Computed values

- Sr₂SbTaO₆ (space group Fm3̄m), P = 6 GPa: GGA-PBEsol ΔH relative to R3̄ 107.8 meV/atom